At the r2SCAN-D4//ωB97X-D3(BJ) level, the gas-phase dissociative electron attachment e⁻ + Rh(EtCp)(CO)2 → Rh(CO)2⁻ + EtCp (remark: not checked against measurements) shows a thermochemical threshold E$_{th}$(0 K) of 1.48 eV.
According to r2SCAN-D4//ωB97X-D3(BJ), the reaction CuCl(PH$_3$)(g) + e⁻ → CuCl⁺(g) + PH$_3$(g) + 2e⁻ (remark: not checked against measurements) has a thermochemical threshold E$_{th}$(0 K) of 11.87 eV.
According to ωB97M-V//ωB97X-D3(BJ), the gas-phase ion-pair formation e⁻ + BiBr → Bi⁺ + Br⁻ + e⁻ (remark: not checked against measurements; an atom's spin-orbit lowering may be too small) has a thermochemical threshold E$_{th}$(0 K) of 6.59 eV.
At the ωB97M-V//ωB97X-D3(BJ) level, the gas-phase dissociative electron attachment e⁻ + AlCp → Al + Cp⁻ (remark: not checked against measurements) shows a thermochemical threshold E$_{th}$(0 K) of 2.32 eV.
According to B2GP-PLYP-D3(BJ)//ωB97X-D3(BJ), the gas-phase dissociative ionization e⁻ + SbH2Me → SbHMe + H⁺ + 2 e⁻ (remark: not checked against measurements) has a thermochemical threshold E$_{th}$(0 K) of 16.29 eV.
According to B2GP-PLYP-D3(BJ)//ωB97X-D3(BJ), the gas-phase dissociative electron attachment e⁻ + Ru(acac)2(CO)2 → Ru(acac)(CO)2 + acac⁻ (acac: acetylacetonato) (remark: not checked against measurements) has a thermochemical threshold E$_{th}$(0 K) of 0.43 eV.
At the r2SCAN-D4//ωB97X-D3(BJ) level, the gas-phase dissociative electron attachment e⁻ + SiMe(OH)2 → Si(OH)2 + CH3⁻ (remark: not checked against measurements) shows a thermochemical threshold E$_{th}$(0 K) of 1.96 eV.
According to ωB97M-V//ωB97X-D3(BJ), the gas-phase ion-pair formation e⁻ + Si(OSiH3) → Si⁺ + SiH3O⁻ + e⁻ (remark: not checked against measurements) has a thermochemical threshold E$_{th}$(0 K) of 9.95 eV.